## (10-12) hexagonal ZrCuGa surface (P6₃/mmc), outermost layer CuGa, subsurface 2 Zr
r2SCAN meta-GGA results
isotropic surface stress f (tensile positive): 1.3 N/m

## (110) tetragonal Sc₂SbTe surface (P4/mmm), outermost layer Sc₂SbTe, subsurface Sc₂SbTe
r2SCAN+rVV10 results
isotropic surface stress f (tensile positive): 1.7 N/m

## (001) tetragonal MgCd₃Te₄ surface (I-42m), outermost layer a half-occupied layer of Cd, subsurface 2 Te
r2SCAN+rVV10 results
isotropic surface stress f (tensile positive): 0.1 N/m

## (001) tetragonal CuBe₂GaSe₄ surface (I-42m), outermost layer a half-occupied layer of Be, subsurface 2 Se
r2SCAN meta-GGA results
isotropic surface stress f (tensile positive): -0.6 N/m

## (130) orthorhombic V₃CP surface (Cmcm), outermost layer P, subsurface V
r2SCAN meta-GGA results
isotropic surface stress f (tensile positive): 2.7 N/m

## (001) tetragonal CeOs₄B₄ surface (P4₂/n), outermost layer Os₂B₂, subsurface Ce
r2SCAN meta-GGA results
isotropic surface stress f (tensile positive): 2.5 N/m

## antiferroelectric NaCN (Pmmn), (010) surface, ending in NaCN over NaCN
r2SCAN meta-GGA results
isotropic surface stress f (tensile positive): 0.4 N/m

## InGaSb2 (I-42d), (001) surface, ending in half a plane of Sb over InGa
r2SCAN+rVV10 results
isotropic surface stress f (tensile positive): 0.7 N/m